First-principles data

monoclinic ZrO2 (space group P21/c), Ga on Zr's site next to N on O's site, charge +1, spin 1/2, on the O site with 3 Zr at a mean 2.09 Å, about C1 symmetry, nucleus: Zr with 7 O at 2.01 to 2.38 Å and 1 N at 2.95 Å, 2.95 Å from the atom with the most spin by r²SCAN on HSE06 geometries (remark: this charge is never the stable one) -> ⁹¹Zr quadrupole coupling constant CQ -38.1 MHz, atomic spin population (Voronoi partitioning) 0.005 electrons
ordered Hf₀.₅Zr₀.₅O₂ (space group Pc), hydrogen interstitial defect adjacent to yttrium replacing hafnium, polar orthorhombic phase, Hf and Zr in alternate (001) planes, charge +1, spin 1/2, about C1 symmetry, nucleus: Zr with 7 O at 2.09 to 2.27 Å, 2.11 Å from the atom with the most spin by hybrid DFT (HSE06) -> ⁹¹Zr quadrupole coupling constant CQ -19.7 MHz, ηQ 0.53, atomic spin population (Voronoi partitioning) -0.010 electrons, atomic s spin population ρs (PAW sphere) -0.002 electrons, p contribution to the site's PAW-sphere spin magnetisation -0.001 electrons, d contribution to the site's PAW-sphere spin magnetisation -0.008 electrons